Calculated properties

- bare W(110) vs. β-Si3N4(0001), σ(OH) = 6.0 nm⁻², σ(NH) = 6.0 nm⁻², initial uptake of tetrakis(dimethylamido)hafnium with no inhibitor, precursor gas at 10 Pa: transition-state theory on optB88-vdW//r2SCAN+rVV10 (no better than guessing on published processes) (remark: r2SCAN+rVV10 missed its lab check on sticking probabilities; first steps on ideal surfaces, not a film's selectivity; the slab has a lower form; this approach missed its lab check on selectivity; uptake on W(110) may be too high) log10(rate on W(110) / rate on hydroxylated Si3N4) at 150 °C 0.0, log10(rate on W(110) / rate on hydroxylated Si3N4) at 250 °C 0.0, log10(rate on W(110) / rate on hydroxylated Si3N4) at 350 °C 0.0